Computed values

Mo(C6H6)2 adsorbed on Ru(0001)-(2×2)-O with 0.25 ML O in hcp hollows, molecular adsorbate, areal density 0.99 nm⁻² / r2SCAN+rVV10 (remark: at best metastable, as a reacted form is lower in r2SCAN+rVV10) / shortest bond from adsorbate H to surface Ru: 2.41 Å / largest Δr(Mo–C) upon adsorption: 0.015 Å / largest Δr(C–H) upon adsorption: 0.010 Å
ZrO2:Ba (Pca2₁, 6.25% cation-site substitution, 3.12% of O sites vacant for charge balance), no applied stress, one quasirandom Zr30Ba2O62 supercell, single-domain homogeneous reversal by way of the T phase (P4_2/nmc) / r2SCAN+rVV10 (remark: not checked against measurements; the tetragonal structure is distorted; the reversed state isn't stable) / activation energy to reach the tetragonal phase: 33.4 meV per formula unit
BiPh3 adsorbed on bare Cu(111), molecular adsorbate, areal density 0.67 nm⁻² / vdW-DF2 (remark: at best metastable, as a reacted form is lower in r2SCAN+rVV10) / shortest bond from adsorbate Bi to surface Cu: 2.89 Å
amorphous InGaZnO4 cooled from the melt at 270 K/ps, O atom (bonded to 2 Ga and 1 Zn; 2.21 Å from the defect) at interstitial H (charge +1; as a hydroxyl; nearest metals Zn at 2.5 Å, Zn at 2.5 Å, In at 2.7 Å, Ga at 3.0 Å and Ga at 3.0 Å) / HSE06 on r2SCAN geometries (remark: such values missed their lab check; a learned potential made the glass) / nuclear quadrupole coupling constant C_Q of ¹⁷O: -4.05 MHz
gas-phase reaction WOCl4 + NH3 → WOCl3(NH2) + HCl / ωB97M-V//PBE0-D3(BJ) (remark: not checked against measurements; the barrier from the reactants' complex may be much higher) / ΔH^‡ at 298 K for one step, referenced to isolated reactants: 61.2 kJ/mol / one-step free-energy barrier at T = 298 K and p = 1 bar, measured from the isolated reactants: 104 kJ/mol / one-step free-energy barrier at T = 500 K and p = 1 bar, measured from the isolated reactants: 133 kJ/mol / one-step free-energy barrier at T = 700 K and p = 1 bar, measured from the isolated reactants: 162 kJ/mol
Y adatom on a free-standing 1H-MoS2 monolayer with a nearest-neighbour S divacancy in the top layer, binding site reached from above, in-plane periodic sheet, 79 atoms per cell excluding the adatom / r2SCAN+rVV10 / highest occupied level relative to vacuum on the atom side: -5.11 eV / lowest unoccupied eigenvalue aligned to the electrostatic vacuum potential on the atom's side: -4.46 eV
reaction Rh(Me-amd)* → Rh(CH3NC(CH2)NCH3)* + H* on Si-terminated MnP-type RhSi(011) (axes b < a < c), Me-amd: N,N'-dimethylacetamidinate / r2SCAN+rVV10//rev-vdW-DF2 (remark: this method puts whole depositions too far uphill) / reaction energy relative to isolated adsorbed species, without coadsorbate interactions: 0.15 eV
unsaturated bond on a Si atom bonded to three other Si atoms, close to the interface of HfO2 on Si(001), 0.6 Å below the upper HfO2/Si(001) interface (interface 1), in the Si / HISS (remark: one site in one model; the same calculation in HSE06 failed its lab check) / 0/-1 trap level above the silicon valence band edge: 1.19 eV
AlH2(N(CH3)2)/IrAl(110) (Al/Ir termination) / rev-vdW-DF2 (remark: a bond is so stretched that an adsorbate may be little more than its pieces) / shortest Al–Ir bond length between adsorbate and surface: 2.44 Å / nearest-neighbour distance from adsorbate Al to surface Al: 2.79 Å / shortest H–Ir bond length between adsorbate and surface: 1.65 Å / Al–N bond length in the adsorbate: 1.77 Å / C–N bond length in the adsorbate: 1.46 Å
aqueous oxidation of the Si-Ge bond of SiH-Ge at a corner of a ten-atom cage cut from silicon and capped with H, as on a (111) face, with Si elsewhere (a cluster model of SiGe) by H2O2, 1 M etchant, +3 explicit H2O, multi-step oxidation / r2SCAN-D4/SMD//B3LYP-D4 (remark: this method missed its lab check; in ωB97M-V/SMD it lies below a neighboring minimum, so is no barrier from that side) / Gibbs energy change at 25 °C on going from the separated reactants to transition state 1 (Si-O formation accompanied by 2 H transfers): 79.7 kJ/mol
F on O's site in amorphous In-Ga-Zn oxide (In:Ga:Zn = 3:1:1), at an O site originally bonded to Zn at 2.00 Å, Zn at 2.06 Å, In at 2.12 Å, In at 2.21 Å / HSE06 hybrid DFT (remark: a learned potential made the glass; not checked against measurements; one site in one model) / reaction energy ΔE for V_O (charge 0) + ½F2 → filled site (charge +1) with E_F at the conduction band minimum (negative if favourable): -4.93 eV / reaction energy ΔE for V_O (charge +2) + ½F2 → filled site (charge +1) with E_F at the conduction band minimum (negative if favourable): -4.51 eV
gaseous AuMe3(PMe3), name: trimethyl(trimethylphosphine)gold / PBE0-D3(BJ)//ωB97X-D3(BJ) (remark: not checked against measurements; the ion is at best metastable) / VDE (fragmented anion, loosely held together): 1.79 eV